Crystal & Space group & System & Functional & Remark & Result \\
\hline
NiCu9 & P-6m2, hexagonal & +1% uniaxial deformation along [11-20] & MACE-MPA-0 (machine-learned potential) & - & strain energy E_s 0.467 meV atom⁻¹; tension-positive uniaxial stress 1.228 GPa \\
VOF & R-3m & - & DFT-PBEsol & doubtful: it includes the strain energy of another functional's geometry & ΔE (vs. R-3 phase) 0.28 meV atom⁻¹ \\